First-principles data

According to G0W0 from r²SCAN, Nb2ZrH6 (Immm, no. 71) has a G0W0 electron lifetime at 2 eV of 4.5 fs, a mean free path for inelastic scattering of 2 eV electrons at the G0W0 level of 2.1 nm, a mean free path for inelastic scattering of 5 eV electrons at the G0W0 level of 0.7 nm, an inelastic lifetime τ of 2 eV holes in the G0W0 approximation of 4.3 fs and a hot-hole inelastic mean free path λ_h at 2 eV from one-shot GW of 2.2 nm. According to r2SCAN meta-GGA, the (001) surface of CaLaMgTaO6 (P21) has a γ_surf of 1.39 J/m2. According to Boltzmann equation in r²SCAN+rVV10, with Cd's mass set to 200.6, GaCdSbTe (R3m, no. 160) (temperature: 300, mass of: Cd, mass: 200.6) has a r2SCAN Boltzmann-transport lattice thermal conductivity κ_lat at 300 K, averaged over x, y and z, with the mass of one element artificially changed of 5.87 W/(m K), a r2SCAN Boltzmann-transport lattice thermal conductivity κ_l along the best-conducting direction at 300 K after mass substitution on one element of 6.42 W/(m K), a κ_lat along the lowest-conductivity axis (T = 300 K, BTE, r²SCAN, mass of one atomic species changed) of 4.76 W/(m K), a lattice thermal conductivity anisotropy κ_max/κ_min at 300 K with one element's mass changed (BTE, r2SCAN) of 1.35, a κ_lat (avg., isotopically pure, 300 K, r2SCAN-BTE, mass of one element modified) of 5.98 W/(m K) and a mean fractional linewidth ⟨Γ/ω⟩ at T = 300 K from the phonon BTE (r2SCAN, one element assigned a different mass) of 1.58 %. At the r²SCAN+rVV10 level, Cd5Rb2As4 (Cmcm, no. 63) shows a formation energy from the elements of -0.40 eV atom⁻¹. According to r2SCAN meta-GGA, the (001) surface of Ca4Zr3O10 (Pbca) has a γ_surf of 0.97 J/m2. According to r2SCAN meta-GGA, a (111)-oriented surface of GaTa2Sb3 (P-4m2, no. 115) has a γ_surf of 1.08 J/m2. At the Boltzmann equation in PET-MAD, on a structure that the potential relaxed and DFT didn't level, MgSe (Fm-3m, no. 225) (temperature: 300, grain: 20) shows a fractional contribution of the wave-like channel to κ_ph at T = 300 K from the BTE using a machine-learning potential (MLP) of 1.08 %, a proportion of heat-carrying phonon scattering due to 4-phonon interactions at 300 K (Peierls-Boltzmann equation, machine-learning force field) of 17.6 %, a κ-weighted median phonon MFP (MLIP, BTE, 300 K) of 71.0 nm, a lattice thermal conductivity along the a axis at 300 K from the Boltzmann transport equation with a machine learning interatomic potential of 10.22 W/(m K), a κ_L along b at 300 K (BTE, MLIP) of 10.22 W/(m K) and a lattice contribution to the c-axis thermal conductivity at 300 K from Boltzmann transport theory with a machine learning potential (MLP) of 10.22 W/(m K). According to PBE0, ZrMgO3 (R3c, no. 161) has an average volume per atom of 11.4 A^3/atom. At the HSE06+D3 level, bytízite (Cu3SbSe3) (remark: with a line 79% as strong at 170 cm⁻¹) shows a wavenumber of the most intense Raman band calculated with HSE06 of 231 cm-1. According to DD-RSH-CAM with spin-orbit coupling, GeSi7 (P-43m, no. 215) has a calculated energy band gap of 0.91 eV. According to r2SCAN meta-GGA, YZr2Bi (Cmcm) has a bulk modulus B_0 of 76 GPa. According to r2SCAN meta-GGA, a (021)-oriented surface of AlZnTa (Cmcm, no. 63) has a γ_surf of 2.30 J/m2. At the r2SCAN meta-GGA level, Pd2TlSe3 (P-3m1, no. 164) shows a magnetic moment per atom of 0.00 Bohr magnetons per atom. According to r²SCANh, of the electrons alone, at long wavelengths, Nb2CaO4 (Pbcm, no. 57) has an optical anisotropy Δn of 1.146 and a refractive index of 2.771. According to HSE06 hybrid DFT, In2Ca5Sb6 (Pbam, no. 55) has a calculated energy band gap of 0.64 eV. Measurements on it find an optical gap of 0.64 eV (Ca5Ga2As6 type, optical absorption). At the r²SCAN+rVV10 level, InSCl (Pmmn, no. 59) shows a ρ_calc of 4.23 g/cm3, an energy relative to the most stable decomposition products of 15 meV atom⁻¹ and a cohesion energy of 3.41 eV atom⁻¹. At the r2SCAN meta-GGA level, Ce2Pt6Al (P-3m1) shows an average volume per atom of 18.5 A^3/atom. According to r2SCAN meta-GGA, Ba5Al9 (R-3m) has a hyperbolic bandwidth of 0.07 eV, a CIE 1976 a,b chroma of 2, a lightness in CIE L*a*b* colour space of 78, an a* of 0.00, a b* of -2 and a lowest of the three principal plasma energies of 1.15 eV. At the r2SCAN meta-GGA level, B6O (R-3m) shows a formation energy from the elements of -0.75 eV atom⁻¹. According to r²SCAN+rVV10, La10Si8O3 (P6/mmm) has a magnetic moment per atom of 0.00 Bohr magnetons per atom. According to HSEsol, In6Ba4O13 (Iba2, no. 45) has a calculated energy band gap of 1.68 eV. At the r2SCAN meta-GGA level, a (111)-oriented surface of AlBeNa3Si2O8 (P2_12_12, no. 18) (remark: may be polar) shows a γ_surf of 1.13 J/m2. At the r²SCAN+rVV10 level, the (111) surface of KCu3Te2 (C2/m) shows a γ_surf of 0.42 J/m2. At the r²SCAN+U level, Sn2MnZnO6 (R3, no. 146) shows a ρ_calc of 6.41 g/cm3 and an energy relative to the most stable decomposition products of 33 meV atom⁻¹. At the r2SCAN meta-GGA level, a (110)-oriented surface of chalcopyrite InLiSe2 shows a γ_surf of 0.46 J/m2. At the r2SCAN meta-GGA level, LiNbO3-type TiMgO3 shows a phononic thermal conductivity κ_ph parallel to the crystallographic a axis at 300 K from the BTE at the r2SCAN level of 12.60 W/(m K), a lattice thermal cond. κ_latt ∥ b (T = 300 K, r2SCAN, Boltzmann eq.) of 12.60 W/(m K), a lattice thermal conductivity along the c axis at 300 K (BTE, r2SCAN) of 12.26 W/(m K), a thermal-conductivity-weighted median phonon mean free path at 300 K from r2SCAN BTE calculations of 31.9 nm, an average LTC at 300 K excluding isotope scattering, from r2SCAN Boltzmann transport calculations of 12.65 W/(m K) and a fractional four-phonon contribution to the inverse lifetime of heat-carrying phonons at 300 K from Boltzmann transport theory at the r2SCAN level of 4.0 %. When TiMgO3 (R-3) is measured, the thermal conductivity is 6.7 W/(m K) (ceramic, 298 K, 1.7% porosity) and the thermal conductivity is 7.53 W/(m K) (commercial dielectric ceramic grade). According to Meep, on r²SCAN with the gap of HSE06, TaNiO4 (I4_1md, no. 109) (gap: HSE06, wavelength: 201, period: 104, width: 31, height: 156) has an extinction ratio of the wire grid at 201 nm of 36.1 dB and a wire-grid transmittance T at λ = 201 nm of 26 %. According to r2SCAN meta-GGA, SnCdCuAgS4 (I-4, no. 82) (temperature: 300) has a largest principal value of the r2SCAN BTE lattice thermal conductivity tensor at 300 K of 2.17 W/(m K), an average LTC at 300 K excluding isotope scattering, from r2SCAN Boltzmann transport calculations of 2.09 W/(m K), a fractional four-phonon contribution to the inverse lifetime of heat-carrying phonons at 300 K from Boltzmann transport theory at the r2SCAN level of 29.1 %, a thermal-conductivity-weighted median phonon mean free path at 300 K from r2SCAN BTE calculations of 57.3 nm, a phononic thermal conductivity κ_ph parallel to the crystallographic a axis at 300 K from the BTE at the r2SCAN level of 2.17 W/(m K) and a lattice thermal cond. κ_latt ∥ b (T = 300 K, r2SCAN, Boltzmann eq.) of 2.17 W/(m K). At the r²SCAN+rVV10 level, Mg3ZnTe4 (P-43m) (temperature: 300, grain: 1000) shows a largest principal value of the r2SCAN BTE lattice thermal conductivity tensor at 300 K of 11.03 W/(m K), an average LTC at 300 K excluding isotope scattering, from r2SCAN Boltzmann transport calculations of 11.46 W/(m K), a fractional four-phonon contribution to the inverse lifetime of heat-carrying phonons at 300 K from Boltzmann transport theory at the r2SCAN level of 18.8 %, a thermal-conductivity-weighted median phonon mean free path at 300 K from r2SCAN BTE calculations of 193.1 nm, a phononic thermal conductivity κ_ph parallel to the crystallographic a axis at 300 K from the BTE at the r2SCAN level of 11.03 W/(m K) and a lattice thermal cond. κ_latt ∥ b (T = 300 K, r2SCAN, Boltzmann eq.) of 11.03 W/(m K). According to r2SCAN meta-GGA, Ga5In3O12 (Ia-3d, no. 230) has an average volume per atom of 11.1 A^3/atom. At the PET-MAD scaled to r²SCAN, in a cluster expansion on structures that the potential relaxed and DFT didn't level, ZrTa2C3 (P-3m1) (pair: Ta Zr) shows an order–disorder T_c (MLIP cluster expansion, rescaled to DFT) of 320 K, a DFT-scaled temperature for complete loss of chemical long-range order from an MLIP cluster expansion (CE) of 330 K, a degree of antisite disorder at T = 1000 K from an ML-potential cluster expansion rescaled to DFT of 66.7 % and an energy of ordering from an MLFF-trained cluster expansion scaled to density functional theory of 10 meV atom⁻¹. According to r²SCAN+rVV10, SiSeS (P2_1/c, no. 14) has an absolute ratio of negative- to positive-Grüneisen mode contributions to thermal expansion at 300 K, calculated with r²SCAN of 0.00 %.